First-principles data

At the r2SCAN+U level, BiGd3O14Ti4 (space group P21, monoclinic) (remark: the magnetic order is undecided) shows a maximum on-site magnetic moment of 6.86 μ_B, a magnetic polarization J of 0.00 T and an energy gain of the FM state over the most stable alternative spin configuration of -1 meV per magnetic atom.

At the r²SCAN level, BiGa2O6 (space group P42/mnm, tetragonal) (remark: the magnetic order is undecided) shows a maximum on-site magnetic moment of 0.20 μ_B, a magnetic polarization J of 0.11 T, an absolute value of the spin polarization at E_F of 98 % and an energy gain of the FM state over the most stable alternative spin configuration of 4 meV per magnetic atom.

According to r²SCAN, NiTe2 (nickel ditelluride) (space group Pa-3, cubic) has a maximum on-site magnetic moment of 0.84 μ_B, a magnetic polarization J of 0.00 T, an absolute value of the spin polarization at E_F of 0.00 % and an energy gain of the FM state over the most stable alternative spin configuration of -31.2 meV per magnetic atom.

According to r2SCAN+U, AlBNiO4 (space group Pnma, orthorhombic) has a maximum on-site magnetic moment of 1.71 μ_B, a magnetic polarization J of 0.00 T and an energy gain of the FM state over the most stable alternative spin configuration of -4 meV per magnetic atom.

At the r2SCAN+U level, Ge3Ni2O8 (space group R-3m, rhombohedral) shows a maximum on-site magnetic moment of 1.69 μ_B, a magnetic polarization J of 0.00 T and an energy gain of the FM state over the most stable alternative spin configuration of -85 meV per magnetic atom.

At the r2SCAN+U level, Cr2MnNiO6 (space group R3, rhombohedral) shows a maximum on-site magnetic moment of 2.95 μ_B, a magnetic polarization J of 0.85 T and an energy gain of the FM state over the most stable alternative spin configuration of -32 meV per magnetic atom.

According to r²SCAN, CoSiV6 (space group Pm-3, cubic) has a maximum on-site magnetic moment of 0.78 μ_B, a magnetic polarization J of 0.00 T, an absolute value of the spin polarization at E_F of 0.00 % and an energy gain of the FM state over the most stable alternative spin configuration of -7 meV per magnetic atom.

At the r2SCAN+rVV10 level, Al6Mn6Si5 (space group I4/mmm, tetragonal) shows a maximum on-site magnetic moment of 1.78 μ_B, a magnetic polarization J of 0.00 T and an absolute value of the spin polarization at E_F of 0.00 %.